compound & symmetry & case & functional & average nearest-neighbor distance ⟨dNN⟩ [angstrom] & z_max − z_min of the slab's atomic positions [angstrom] & shortest interatomic distance [angstrom] \\
\hline
Fe4CoPt3 & I4/mmm & (100) surface, 5.6 Å film & DFT (r2SCAN) & 2.529 & 4.234 & 2.473 \\
LaTaN2O & Pbcm & (010) surface, 8.4 Å film & hybrid DFT (HSE06) & 2.060 & 7.546 & 1.852 \\
MoRhZr6 & I4/mmm, No. 139 & (100) surface plane, 4.6 Å thick film & DFT (r2SCAN) & 2.736 & 2.328 & 2.626 \\
Ge2IrLaSi & I4mm, No. 107 & (100) surface plane, 4.4 Å thick film & DFT (r2SCAN) & 2.560 & 2.770 & 2.355 \\